First-principles data

1. BeCu2SiS4 (space group I-42m): PBE0 calculated band gap 3.4 eV
2. Cu7Te (space group Fm-3m), with the lattice vectors of Pd7Te: WC density of states within about 0.2 eV of the Fermi level 0.395 states/eV per atom
3. SbAs3N4O4 (space group P1): r²SCAN+D4 mean electronic relative permittivity 3.798, long-wavelength refractive index (mean over directions) 1.949
4. Na2Sr2AsPO8 (space group Amm2): M11-L (remark: doubtful) hole mass (harmonic mean over directions) 3.678 m_e
5. Ta6Cr2FeCo3 (space group Immm): PBEsol volume 14 Å³/atom
6. YAu2AgGa2 (space group P-3m1): MACE-MPA-0 (machine-learned potential) bulk modulus 85 GPa
7. CaPtSn (space group P4/nmm): HSE06 (remark: without LO-TO splitting) top optical phonon 197 cm-1
8. AlGa2BP4 (space group Amm2), -3% uniaxial deformation along [010]: PBEsol (remark: doubtful) static permittivity 12